BeCN2 [P-1]
functional: r²SCAN
mean atomic volume: 9.6 Å3/atom